MACE-MPA-0 (machine-learned potential) predicts that a (1 0 0) slab of tetragonal CuUPO (P4/nmm) (7.4 Å thick) has an E_surf of 1.2 J m-2.
HISS predicts that a (112̄0) slab of trigonal InSiO₃ (P3̄1m) (4.8 Å thick) (remark: doubtful: it includes the strain energy of another functional's geometry) has an E_surf of 0.9 J m-2.
r²SCAN predicts that a (0001) slab of hexagonal V₃Se₄ (P6₃/m) (8.3 Å thick) has an E_surf of 0.3 J m-2.
r²SCAN predicts that a (0001) slab of trigonal AlCu₂Ni₃ (P3̄m1) (18.5 Å thick) has an E_surf of 2.1 J m-2.